Calculated properties

crystal & system & theory & remark & result \\
\hline
gaseous SiBr & name: bromosilylidyne radical & CCSD(T)//ωB97X-D3(BJ) & not checked against measurements & vertical IE 7.38 eV; EA_vert 1.16 eV; adiabatic electron affinity 1.35 eV; anion vertical electron detachment energy (VEDE) 1.50 eV \\
electron-induced dipolar dissociation of gaseous Cd(OH)$_{2}$ into Cd(OH)⁺ and OH⁻ & - & PBE0-D3(BJ)//ωB97X-D3(BJ) & not checked against measurements & thermodynamic threshold energy at 0 K 10.14 eV \\